AgSe (I4/m, #87), +2.4% [001] uniaxial strain by PET-OMAD-S (machine-learned potential) => cell volume per atom 23.6 Å^3/atom
O2BrF (Cc) by HSE06+D3 (remark: doubtful: two programs disagree under rev-vdW-DF2) => cell volume per atom 17.3 Å^3/atom
AgCuGa2W4 (Pm, #6), under biaxial strain of -1.5% in the (001) plane by HSEsol => cell volume per atom 14.9 Å^3/atom
B6Bi3PSb2 (P3m1, #156), +1.6% [1-100] uniaxial strain by GGA-PBEsol => cell volume per atom 18.2 Å^3/atom